DFT results

crystal & case & theory & remark & shortest bond length Hf-F [Å] & longest bond length Hf-F [Å] & shortest bond length Hf-O [Å] & longest bond length Hf-O [Å] \\
\hline
fluorinated monoclinic HfO2(-111), with 18.3 F per nm² & surface Hf atom (bonded to 4 F and 4 O; 2.2 Å below the adsorbate-free surface's top heavy atom) beside reacted AlMe3 (split into CH3Al (on F) and C2H6 (with no bond to the surface)), coverage 0.76 per nm² & r2SCAN+rVV10 & the surface is metastable, as it has a lower form; other products may be lower & 1.91 & 2.26 & 2.11 & 2.29 \\